Relaxed structures from a DFT study of the reaction Ru(cymene)(tmm)* → Ru(tmm)* + cymene* on Ru(0001) precovered with 5.0 H per nm²

They can include metastable forms and reference structures, such as a clean host or a free molecule. Learned potentials proposed many of the starting structures, and made any amorphous part.

A slab (H8Ru100), relaxed in rev-vdW-DF2 with the first 50 atoms held:
108
Lattice="13.5531 0 0 -6.7765 11.7373 0 0 0 27.5" pbc="T T F"
Ru 0 1.565 6
Ru 2.711 1.565 6
Ru 5.421 1.565 6
Ru 8.132 1.565 6
Ru 10.842 1.565 6
Ru -1.355 3.912 6
Ru 1.355 3.912 6
Ru 4.066 3.912 6
Ru 6.777 3.912 6
Ru 9.487 3.912 6
Ru -2.711 6.26 6
Ru 0 6.26 6
Ru 2.711 6.26 6
Ru 5.421 6.26 6
Ru 8.132 6.26 6
Ru -4.066 8.607 6
Ru -1.355 8.607 6
Ru 1.355 8.607 6
Ru 4.066 8.607 6
Ru 6.776 8.607 6
Ru -5.421 10.955 6
Ru -2.711 10.955 6
Ru 0 10.955 6
Ru 2.711 10.955 6
Ru 5.421 10.955 6
Ru 1.355 0.782 8.138
Ru 4.066 0.782 8.138
Ru 6.777 0.782 8.138
Ru 9.487 0.782 8.138
Ru 12.198 0.782 8.138
Ru 0 3.13 8.138
Ru 2.711 3.13 8.138
Ru 5.421 3.13 8.138
Ru 8.132 3.13 8.138
Ru 10.843 3.13 8.138
Ru -1.355 5.477 8.138
Ru 1.355 5.477 8.138
Ru 4.066 5.477 8.138
Ru 6.777 5.477 8.138
Ru 9.487 5.477 8.138
Ru -2.711 7.825 8.138
Ru 0 7.825 8.138
Ru 2.711 7.825 8.138
Ru 5.421 7.825 8.138
Ru 8.132 7.825 8.138
Ru -4.066 10.172 8.138
Ru -1.355 10.172 8.138
Ru 1.355 10.172 8.138
Ru 4.066 10.172 8.138
Ru 6.777 10.172 8.138
Ru -0.002 1.567 10.249
Ru 2.711 1.559 10.271
Ru 5.425 1.567 10.264
Ru 8.124 1.567 10.263
Ru 10.841 1.565 10.278
Ru -1.355 3.914 10.277
Ru 1.355 3.91 10.279
Ru 4.066 3.911 10.268
Ru 6.778 3.914 10.271
Ru 9.487 3.914 10.269
Ru -2.715 6.259 10.255
Ru -0.003 6.259 10.273
Ru 2.715 6.262 10.274
Ru 5.425 6.257 10.263
Ru 8.132 6.26 10.273
Ru -4.064 8.603 10.269
Ru -1.355 8.606 10.27
Ru 1.356 8.608 10.26
Ru 4.067 8.602 10.273
Ru 6.781 8.609 10.268
Ru -5.42 10.96 10.265
Ru -2.709 10.954 10.279
Ru 0.005 10.957 10.266
Ru 2.711 10.957 10.268
Ru 5.425 10.955 10.28
Ru 1.336 0.797 12.346
Ru 9.485 0.804 12.347
Ru 5.437 3.124 12.332
Ru 8.134 3.126 12.329
Ru 10.833 3.139 12.336
Ru 6.793 5.47 12.335
Ru 9.485 5.477 12.331
Ru -2.701 7.81 12.347
Ru 0.018 7.817 12.331
Ru 8.133 7.808 12.336
Ru 4.069 0.813 12.351
Ru 6.771 0.8 12.358
Ru 12.209 0.805 12.353
Ru -0.014 3.108 12.353
Ru 2.728 3.116 12.353
Ru -1.376 5.487 12.35
Ru 1.346 5.485 12.376
Ru 4.082 5.464 12.375
Ru 2.675 7.849 12.353
Ru 5.442 7.817 12.375
Ru -4.079 10.162 12.373
Ru -1.338 10.16 12.377
Ru 1.368 10.152 12.356
Ru 4.055 10.178 12.373
Ru 6.798 10.165 12.353
H 2.685 0.014 13.411
H 10.822 0.022 13.423
H -0.03 4.701 13.417
H 2.734 4.682 13.423
H 4.089 7.032 13.408
H -2.717 9.365 13.43
H 5.445 9.377 13.421
H 0.019 10.968 13.429
